crystal, theory, remark, energy relative to the P63/mmc phase [meV/atom]
zinc-blende BN, r2SCAN, doubtful: it includes the strain energy of another functional's geometry, 70.95